Computed values

With r2SCAN, we obtain for a (111)-oriented slab of Fr2 I6 Pt1 (about 13 Å thick (on the ordered crystal's own axes), with Rb for the outermost Fr) an ionization potential of 5.78 eV.
Calculations on the (010) face of Hg1 Mg1 S2 (space group #8) (7.6 Å film) with r2SCAN yield an ionization potential of 6.18 eV.
Calculations on the (101) face of Hg2 Si1 Te4 (space group #121) (5.6 Å film) with HSE06 yield an ionization potential of 5.78 eV.
With SOGGA, we obtain for the (11-20) face of Cu1 Ge1 P1 S1 (space group #160) (9.3 Å film) an ionization potential of 4.93 eV.
With HSE06, we obtain for the (11-20) surface of MgPbSe2 (space group R3m) (8.0 Å film) an ionization potential of 5.18 eV.
Calculations on the (110) face of Ge3 Si2 Sn1 (space group #12) (7.9 Å film, hydrogen-capped) with r2SCAN yield an ionization potential of 4.64 eV.
Calculations on the (100) face of Al2 S3 (space group #12) (14.9 Å film) with HSE12 yield an ionization potential of 7.09 eV.
With BLYP, we obtain for the (100) face of Ba2 F1 O3 Y1 (space group #129) (6.5 Å film) an ionization potential of 2.87 eV.
With r2SCAN, we obtain for the (11-20) face of I2 K1 Tl1 (space group #166) (12.3 Å film) an ionization potential of 5.36 eV.
With HSE06, we obtain for the (100) face of Cd1 Se1 Te2 Zn2 (space group #119) (10.7 Å film) an ionization potential of 5.70 eV.
Calculations on the (100) face of Br5 Fr4 Rb1 (space group #71) (7.7 Å film) with SCAN+rVV10 yield an ionization potential of 5.38 eV.
With r2SCAN, we obtain for the (100) face of Al1 As1 In1 P1 (space group #31) (8.2 Å film) an ionization potential of 5.65 eV.
With r²SCAN+D3(BJ)-ATM+SOC, we obtain for the (100) face of Ga2 In1 P3 (space group #5) (5.9 Å film) an ionization potential of 5.45 eV.
With HSE06, we obtain for the (110) surface of GaVO4 (space group Cmcm) (13.8 Å film) an ionization potential of 5.02 eV.
With PBEsol, we obtain for the (001) surface of Ba2Ag2S2Se (space group C2/m) (17.8 Å film) an ionization potential of 4.31 eV.
With mBEEF, we obtain for the (11-20) surface of KTlCl2 (space group R3m) (8.7 Å film) an ionization potential of 6.10 eV.